Computed values

According to DD-PBE0 on HSE06 geometries, the Nb_Sn–v_Sn pair in tetragonal rutile SnO2 (charge -2, spin 1/2, about C1 symmetry, nucleus: Sn with 6 O at 2.04 to 2.08 Å, 3.98 Å from the atom with the most spin) (remark: the isotropic part lacks core polarization) has an isotropic ¹¹⁹Sn hyperfine coupling constant A_iso of 20.5 MHz and an A_dip(¹¹⁹Sn) (A∥ = A_iso + 2A_dip) of -0.33 MHz.